First-principles data

[G0W0 from r²SCAN] PtS2 in P63mc: G0W0 Fermi surface complexity factor for electrons = 5.9, smallest principal electron effective mass (G₀W₀) = 0.36 m0, m_e* (G0W0, heaviest direction) = 0.49 m0, assured Fermi surface complexity factor for electrons from G0W0 = 5.9, assured DOS mass m_d* for electrons from G₀W₀ = 1.27 m0
[r2SCAN] Zr2ScN3 in P63mc: phonon-limited resistivity at room temperature along the most conductive direction (r2SCAN) = 23.81 μΩ·cm, r2SCAN electrical resistivity anisotropy ratio (max/min) = 1.49, phonon contribution to the resistivity at 77 K (Ziman formula, r2SCAN meta-GGA) = 1.66 μΩ·cm, phonon-limited temperature coefficient of resistivity α (300 K) = 0.486 % per K, τ_Drude (300 K, r2SCAN) = 23.3 fs, r2SCAN plasma frequency = 2.63 eV
[r²SCAN+rVV10] ScAsTe3 in C2/m, (201) facet: surface formation energy = 0.24 J/m^2
[r²SCAN+rVV10] Sn5Cd6As12 in I-43m: bulk elastic modulus = 50 GPa
[r²SCAN+rVV10] ordered HgAs0.5P1.5 in P21: net magnetic moment μ = 0.00 μB/atom
[r2SCAN] AlZn3 in P4/mmm: ΔE_f = 0.04 eV atom⁻¹
[HSE06] Na3Y2ScS6 in C2/m: calculated band-gap energy = 3.08 eV
[r²SCAN+rVV10] AlCO3F in P-6: net magnetic moment μ = 0.00 μB/atom
[r2SCAN] Ir3OsTi3HfSb4 in R3m: density = 11.06 g/cc, E_hull (compound itself excluded from the hull) = 53 meV/atom, E_coh = 5.82 eV atom⁻¹, total density of states (TDOS) at E_F = 0.65 per eV per atom
[an index that was given by hand] Al2MgTe4 in I-4, gap: HSE06, wavelength: 248, period: 100, width: 30, height: 150 (remark: with an index that was given by hand): WGP transmittance at 248 nm = 41 %, film n at 248 nm = 2.79, k_film(248 nm) = 1.60
[r²SCAN's bands fitted to HSE06's (with spin-orbit coupling)] SbAs in Pnma, temperature: 300, bands: hse06, carriers: electrons, doping: 19: HSE06+SOC band gap of the bands used = 0.39 eV
[r²SCAN+U] Pb2MnO4 in P-421c: modulus of rigidity = 34 GPa, Young modulus = 87 GPa